Computed values

formula; system; functional; remark; isotropic ¹⁴N hfcc [MHz]; nitrogen-14 anisotropic hyperfine parameter (A∥ − a)/2 [MHz]
gallium(III) nitride; K replacing Ga, charge -1, spin 1/2, about Cs symmetry, nucleus: N with 3 Ga at 1.94 to 1.96 Å and 1 K at 2.33 Å, with the most spin; r2SCAN on HSE06 geometries; in a test radical the isotropic part was over 25% off the all-electron value; 54.6; 37.5
aluminum nitride; complex formed by Ga replacing Al and interstitial N, charge +1, spin 1, about Cs symmetry, nucleus: N with 4 Al at 1.84 to 1.91 Å, 3.63 Å from the atom with the most spin, mean of 2 alike; r2SCAN on HSE06 geometries; in a test radical the isotropic part was over 25% off the all-electron value; 3.35; 0.90